Simulation summary

crystal, symmetry, functional, result
K2Pa2UTe6, C2/m, r2SCAN+rVV10, average Bader charge of K 0.80 e; average Bader charge of Pa 1.82 e; average Bader charge of U 1.67 e; average Bader charge of Te -1.15 e
LaPd2In, Pmma, r2SCAN, average Bader charge of La 1.53 e; average Bader charge of Pd -0.67 e; average Bader charge of In -0.18 e
Th4Si2AsSe, I4/mmm, r2SCAN+rVV10, average Bader charge of Th 1.75 e; average Bader charge of Si -1.85 e; average Bader charge of As -1.82 e; average Bader charge of Se -1.49 e
Zr2Ti5Co2Pd, P4/mbm, r2SCAN, average Bader charge of Zr 0.62 e; average Bader charge of Ti 1.00 e; average Bader charge of Co -2.16 e; average Bader charge of Pd -1.90 e
Y2AuSi3, Fmmm, r2SCAN, average Bader charge of Y 1.69 e; average Bader charge of Au -1.88 e; average Bader charge of Si -0.50 e
Fr2TlVF6, R-3m, r2SCAN+U, average Bader charge of Fr 0.93 e; average Bader charge of Tl 0.88 e; average Bader charge of V 2.11 e; average Bader charge of F -0.81 e
Hg2In2PaI6, C2/m, r2SCAN+rVV10, average Bader charge of Hg -0.03 e; average Bader charge of In 0.66 e; average Bader charge of Pa 2.06 e; average Bader charge of I -0.55 e
RbUBS4, P21/m, r2SCAN, average Bader charge of Rb 0.85 e; average Bader charge of U 2.15 e; average Bader charge of B 1.56 e; average Bader charge of S -1.14 e
CaZn2N2, P-3m1, r2SCAN, average Bader charge of Ca 1.45 e; average Bader charge of Zn 0.93 e; average Bader charge of N -1.66 e
NaZn2GaBr6, C2/c, r2SCAN+rVV10, average Bader charge of Na 0.88 e; average Bader charge of Zn 1.04 e; average Bader charge of Ga 0.68 e; average Bader charge of Br -0.61 e
Ti4CN3, P2/c, r2SCAN, average Bader charge of Ti 1.84 e; average Bader charge of C -1.96 e; average Bader charge of N -1.79 e
Au, -, r2SCAN, average Bader charge of Au 0.00 e
RaGdF5, C2/c, r2SCAN, average Bader charge of Ra 1.78 e; average Bader charge of Gd 2.35 e; average Bader charge of F -0.83 e
Ho4CoCd, F-43m, r2SCAN, average Bader charge of Ho 0.90 e; average Bader charge of Co -2.19 e; average Bader charge of Cd -1.35 e
MnMoTeO6, P21212, r2SCAN+U+rVV10, average Bader charge of Mn 1.59 e; average Bader charge of Mo 2.75 e; average Bader charge of Te 2.47 e; average Bader charge of O -1.14 e
RbMnUSe3, Cmcm, r2SCAN+rVV10, average Bader charge of Rb 0.82 e; average Bader charge of Mn 0.94 e; average Bader charge of U 1.84 e; average Bader charge of Se -1.20 e
C16H28Cl2Pt, P-1, r2SCAN+rVV10, average Bader charge of Pt 0.56 e; average Bader charge of C -0.01 e; average Bader charge of H 0.02 e; average Bader charge of Cl -0.51 e
K2TlCuCl4, Cmcm, r2SCAN+rVV10, average Bader charge of K 0.84 e; average Bader charge of Tl 0.76 e; average Bader charge of Cu 0.61 e; average Bader charge of Cl -0.76 e
CoZr6Cl15, Im-3m, r2SCAN, average Bader charge of Co -2.23 e; average Bader charge of Zr 2.06 e; average Bader charge of Cl -0.67 e
Y5Sb4As, I4/mmm, r2SCAN+rVV10, average Bader charge of Y 1.75 e; average Bader charge of Sb -1.73 e; average Bader charge of As -1.86 e
Mg2Pd5GeSi2, P4/mbm, r2SCAN, average Bader charge of Mg 1.64 e; average Bader charge of Pd -0.86 e; average Bader charge of Ge 0.14 e; average Bader charge of Si 0.44 e
LiScS2, R-3m, r2SCAN, average Bader charge of Li 0.91 e; average Bader charge of Sc 1.88 e; average Bader charge of S -1.39 e
SrIn6Sn5, Immm, r2SCAN, average Bader charge of Sr 1.33 e; average Bader charge of In -0.04 e; average Bader charge of Sn -0.22 e
Ca2MgPd4As3, P-4m2, r2SCAN, average Bader charge of Ca 1.44 e; average Bader charge of Mg 1.57 e; average Bader charge of Pd -0.67 e; average Bader charge of As -0.58 e
Mg2NiRh, P4/mmm, r2SCAN, average Bader charge of Mg 1.57 e; average Bader charge of Ni -1.22 e; average Bader charge of Rh -1.92 e
Y4Bi3, I-43d, r2SCAN+rVV10, average Bader charge of Y 1.43 e; average Bader charge of Bi -1.91 e
Rh3Zn2Ge, P-3m1, r2SCAN, average Bader charge of Rh -0.50 e; average Bader charge of Zn 0.52 e; average Bader charge of Ge 0.45 e
K2UTe3O12, R-3m, r2SCAN, average Bader charge of K 0.93 e; average Bader charge of U 2.84 e; average Bader charge of Te 3.33 e; average Bader charge of O -1.22 e
C26H46O4, P-1, r2SCAN+rVV10, average Bader charge of C 0.16 e; average Bader charge of H 0.01 e; average Bader charge of O -1.15 e
MnV3O8, C2, r2SCAN+U, average Bader charge of Mn 1.63 e; average Bader charge of V 2.28 e; average Bader charge of O -1.06 e
LaYBiO2, I4mm, r2SCAN, average Bader charge of La 1.95 e; average Bader charge of Y 2.09 e; average Bader charge of Bi -1.24 e; average Bader charge of O -1.40 e
Na2BaCd2Sn2, R-3m, r2SCAN, average Bader charge of Na 0.78 e; average Bader charge of Ba 1.29 e; average Bader charge of Cd -0.27 e; average Bader charge of Sn -1.16 e